Task: estimate the r²SCAN result for LaY2Ni4In2 (C2/m).
Answer: states at the Fermi level 0.71 per eV per atom

Q: What does r²SCAN give for La2Pt4AgGe3 (P-4m2)?
A: The states at the Fermi level is 0.44 per eV per atom.